Computed values

[PBE0@PBE] scheelite hafnium germanate: calculated direct band gap = 6.698 eV